DFT results

Al4GaInN8Y2 (C2/m, monoclinic)
functional: r2SCAN
remark: doubtful: it includes the strain energy of another functional's geometry
energy of mixing ΔE_mix (reference states: YAl2InN4 and YAl2GaN4, both in space group P2/m): 6.497 meV atom⁻¹

Cd3HgS3Se (P3m1, trigonal), In_Cd center (site 3 of 3), x_In = 8.33%
functional: PBEsol
a-axis length: 4.197 Å
c-axis lattice parameter: 13.71 Å
mean dopant-site bond length (CN = 4): 2.587 Å
per-atom volume change ΔV/V0: 1.226 %